Simulation summary

We ran optB88-vdW//PBE0-D3(BJ) on the gas-phase reaction Al(CH3)2Cl → Al(CH2)Cl + CH4 (remark: the same calculation in ωB97M-V missed its lab check on main-group barriers) and found that its ΔH‡_298 (single step) is 309.0 kJ mol⁻¹.
We ran ωB97M-V//ωB97X-D3(BJ) on the gas-phase silylation Ni(CH2CHCH2)Cp + Si2H6 → Ni(SiH3)Cp + SiH3CH2CHCH2 (remark: not checked against measurements) and found that its activation enthalpy at 298 K relative to the separated reactants on the triplet surface is 87.3 kJ mol⁻¹.
We ran PW6B95-D3(BJ)//ωB97X-D3(BJ) on the gas-phase reaction HfCl4 + cyclo[CH2SiH2CH2SiH2] → Hf(CH2SiH2CH2SiH2Cl)Cl3 (second reactant: a molecular model of a carbosilane ring of two Si; surface modeled: a low-k organosilicate) (remark: not checked against measurements; another of the model's groups binds in the highest saddle, which may lie too low) and found that its Δ‡H at 298 K (singlet PES, referenced to separated reactants) is 82.4 kJ mol⁻¹.
We ran ωB97M-V//PBE0-D3(BJ) on the gas-phase reaction Sb(NHtBu)3 → Sb(NH2)(NHtBu)2 + Me2C=CH2 (remark: not checked against measurements) and found that its ΔH^‡(298 K), single step is 271.7 kJ mol⁻¹, its one-step activation free energy at 298 K and 1 bar is 272 kJ mol⁻¹, its one-step activation free energy at 500 K and 1 bar is 273 kJ mol⁻¹ and its one-step activation free energy at 700 K and 1 bar is 274 kJ mol⁻¹.
When the gas-phase reaction CoCp2 + Si(NH2)4 → Co(NHSi(NH2)3)Cp + CpH (second reactant: a molecular model of an amino group; surface modeled: silicon nitride) is calculated with ωB97M-V//ωB97X-D3(BJ) (remark: not checked against measurements; another of the model's groups binds in the highest saddle, which may lie too low), the enthalpy of activation at 298 K relative to the separated reactants on the quartet path is 87.3 kJ mol⁻¹.
We ran r²SCAN-D4//ωB97X-D3(BJ) on the gas-phase reaction MoH2Cp2 + SiH3OSiOSiH3 → MoH(SiH(OSiH3)2)Cp2 (second reactant: a molecular model of a twofold Si, which is a silylene; surface modeled: silica) (remark: not checked against measurements) and found that its Δ‡H at 298 K (singlet PES, referenced to separated reactants) is -20.2 kJ mol⁻¹.
We ran PBE0-D3(BJ) on the gas-phase reaction AsH2(NEtMe) → AsH2(NHMe) + C2H4 (remark: not checked against measurements) and found that its ΔH^‡(298 K), single step is 263.1 kJ mol⁻¹ and its molar entropy of activation for one step at 298 K and 1 bar is 1 J/(mol K).
When the gas-phase addition Ta((CH3)3CN)(N(CH3)2)3 + NH3 → Ta((CH3)3CNH)(N(CH3)2)3(NH2) is calculated with r²SCAN-D4//ωB97X-D3(BJ) (remark: not checked against measurements), the Δ‡H at 298 K (singlet PES, referenced to separated reactants) is 41.4 kJ mol⁻¹.
When the gas-phase oxidative addition Rh(EtCp) + NH3 → RhH(EtCp)(NH2) is calculated with ωB97M-V//ωB97X-D3(BJ) (remark: this method missed its lab check on activation energies), the activation enthalpy at 298 K relative to the separated reactants on the triplet surface is 24.4 kJ mol⁻¹.
We ran ωB97M-V//PBE0-D3(BJ) on the gas-phase reaction SbH2(vinyl) → SbH3 + C2H2 (remark: not checked against measurements) and found that its ΔH^‡(298 K), single step is 319.1 kJ mol⁻¹, its one-step activation free energy at 298 K and 1 bar is 316 kJ mol⁻¹, its one-step activation free energy at 500 K and 1 bar is 313 kJ mol⁻¹ and its one-step activation free energy at 700 K and 1 bar is 309 kJ mol⁻¹.
We ran PW6B95-D3(BJ)//ωB97X-D3(BJ) on the gas-phase protolysis SiBr4 + N2H4 → SiBr3NHNH2 + HBr (remark: the same calculation in ωB97M-V missed its lab check on activation energies) and found that its Δ‡H at 298 K (singlet PES, referenced to separated reactants) is 35.8 kJ mol⁻¹.
We ran ωB97M-V//ωB97X-D3(BJ) on gas-phase ligand exchange between MoOCl3 and Si2H6 to form MoH(O)Cl2 and SiH3SiH2Cl (remark: not checked against measurements) and found that its activation enthalpy at 298 K relative to the separated reactants on the doublet surface is 51.0 kJ mol⁻¹.
When the gas-phase reaction GeMe3(NEtMe) → GeHMe3 + MeN=CHMe is calculated with ωB97M(2)//PBE0-D3(BJ) (remark: not checked against measurements), the ΔH^‡(298 K), single step is 316.7 kJ mol⁻¹.
We ran PBE0-D3(BJ) on the gas-phase reaction Mo(O)HBr2 → MoOBr + HBr (remark: not checked against measurements; the saddle lies below the separated products; the products need a change of spin) and found that its ΔH^‡(298 K), single step is 223.6 kJ mol⁻¹ and its molar entropy of activation for one step at 298 K and 1 bar is 12 J/(mol K).
We ran PBE0-D3(BJ) on the gas-phase reaction V(OEt)4 → VH(OEt)3 + MeCHO (remark: not checked against measurements) and found that its ΔH^‡(298 K), single step is 202.2 kJ mol⁻¹ and its molar entropy of activation for one step at 298 K and 1 bar is -8 J/(mol K).
When the gas-phase reaction ZrCl3(NEtMe) → ZrCl3(NHMe) + C2H4 is calculated with PBE0-D3(BJ) (remark: not checked against measurements), the ΔH^‡(298 K), single step is 304.5 kJ mol⁻¹ and the molar entropy of activation for one step at 298 K and 1 bar is 5 J/(mol K).
We ran ωB97M-V//PBE0-D3(BJ) on the gas-phase reaction SnMe(NMe2)3 + HF → SnMeF(NMe2)2 + HNMe2 (remark: not checked against measurements; the reactants first form a complex; the barrier from the reactants' complex may be much higher) and found that its single-step enthalpy barrier at 298 K from separated reactants is -59.1 kJ mol⁻¹, its ΔG^‡ at 298 K, 1 bar for one step, referenced to isolated reactants is -15 kJ mol⁻¹, its ΔG^‡ at 500 K, 1 bar for one step, referenced to isolated reactants is 16 kJ mol⁻¹ and its ΔG^‡ at 700 K, 1 bar for one step, referenced to isolated reactants is 46 kJ mol⁻¹.
We ran CCSD(T)//PBE0-D3(BJ) on the gas-phase reaction TeEt2 + H2O → TeEt(OH) + C2H6 (remark: not checked against measurements; the barrier from the reactants' complex may be much higher) and found that its single-step enthalpy barrier at 298 K from separated reactants is 270.6 kJ mol⁻¹.
We ran CCSD(T)//PBE0-D3(BJ) on the gas-phase reaction AlH2(iPr-amd) → AlH2(CH3) + CH3CH(CH3)NC(CH3)NCHCH3 (iPr-amd: N,N'-diisopropylacetamidinate) (remark: the same calculation in ωB97M-V missed its lab check on main-group barriers; the saddle lies below the separated products; a bond opens before this saddle, over an unknown barrier) and found that its ΔH‡_298 (single step) is 228.6 kJ mol⁻¹.
We ran r²SCAN-D4//ωB97X-D3(BJ) on the gas-phase reaction HF + Si(NH2)3 → H + SiF(NH2)3 (second reactant: a molecular model of a K centre, which is a threefold Si with an unpaired electron; surface modeled: silicon nitride) (remark: not checked against measurements) and found that its activation enthalpy at 298 K relative to the separated reactants on the doublet surface is 14.9 kJ mol⁻¹.
We ran r²SCAN-D4//PBE0-D3(BJ) on the gas-phase reaction RhHF2 → RhF + HF (remark: not checked against measurements; the saddle lies below the separated products) and found that its ΔH^‡(298 K), single step is 92.9 kJ mol⁻¹.
When the gas-phase reaction Ni(tmeda)Cl2 → Ni(CH3N(CH2)CH2CH2N(CH3)CH3)Cl + HCl (tmeda: tetramethylethylenediamine) is calculated with r²SCAN-D4//PBE0-D3(BJ) (remark: the same calculation in ωB97M-V missed its lab check on main-group barriers; the saddle lies below the separated products; a bond opens before this saddle, over an unknown barrier), the ΔH‡_298 (single step) is 188.4 kJ mol⁻¹.
When gas-phase ligand exchange between MoF5 and SiH2Cl2 to form MoClF4 and SiH2ClF is calculated with r²SCAN-D4//ωB97X-D3(BJ) (remark: not checked against measurements), the activation enthalpy at 298 K relative to the separated reactants on the doublet surface is 6.6 kJ mol⁻¹.
We ran ωB97M(2)//PBE0-D3(BJ) on the gas-phase reaction cyclo[C(CH3)(SiH3)CHCHCHCH] → cyclo[C(CH2)CHCHCHCH] + SiH4 (remark: the same calculation in ωB97M-V missed its lab check on main-group barriers) and found that its ΔH‡_298 (single step) is 299.7 kJ mol⁻¹.
When the gas-phase reaction ZnMe(tBu) → ZnHMe + Me2C=CH2 is calculated with r²SCAN-D4//PBE0-D3(BJ) (remark: not checked against measurements), the ΔH^‡(298 K), single step is 177.9 kJ mol⁻¹.
When the gas-phase reaction TaF4(NEtMe) → TaHF4 + MeN=CHMe is calculated with r²SCAN-D4//PBE0-D3(BJ) (remark: not checked against measurements; the saddle lies below the separated products), the ΔH^‡(298 K), single step is 159.7 kJ mol⁻¹.
When the gas-phase reaction GaH2(NEtMe) → GaH + HNEtMe is calculated with CCSD(T)//PBE0-D3(BJ) (remark: not checked against measurements), the ΔH^‡(298 K), single step is 241.1 kJ mol⁻¹.
When the gas-phase reaction Ir(Me-amd)(CO)2 + NH3 → Ir(NH2)(CO)2 + HMe-amd (Me-amd: N,N'-dimethylacetamidinato) is calculated with CCSD(T)//PBE0-D3(BJ) (remark: not checked against measurements; the saddle lies below the separated products; the reactants first form a complex; the barrier from the reactants' complex may be much higher), the single-step enthalpy barrier at 298 K from separated reactants is -14.8 kJ mol⁻¹.
When the gas-phase ligand exchange Si(CH3)3(N(CH3)2) + Si2H6 → SiH(CH3)3 + CH3N(CH3)SiH2SiH3 is calculated with PW6B95-D3(BJ)//ωB97X-D3(BJ) (remark: not checked against measurements), the Δ‡H at 298 K (singlet PES, referenced to separated reactants) is 112.1 kJ mol⁻¹.
When the gas-phase reaction Ti(NMe2)4 + H2 → TiH(NMe2)3 + HNMe2 is calculated with CCSD(T)//PBE0-D3(BJ) (remark: not checked against measurements), the single-step enthalpy barrier at 298 K from separated reactants is 108.3 kJ mol⁻¹.
When the gas-phase reaction AlH2(iBu) → AlH + isobutane is calculated with ωB97M-V//PBE0-D3(BJ) (remark: not checked against measurements), the ΔH^‡(298 K), single step is 304.0 kJ mol⁻¹, the one-step activation free energy at 298 K and 1 bar is 301 kJ mol⁻¹, the one-step activation free energy at 500 K and 1 bar is 299 kJ mol⁻¹ and the one-step activation free energy at 700 K and 1 bar is 298 kJ mol⁻¹.
We ran ωB97M(2)//PBE0-D3(BJ) on the gas-phase reaction cyclo[C(CH2CH3)(SiH3)CHCHCHCH] → cyclo[CH(CH2CH3)CHCHCHCH] + SiH2 (remark: the same calculation in ωB97M-V missed its lab check on main-group barriers) and found that its ΔH‡_298 (single step) is 290.0 kJ mol⁻¹.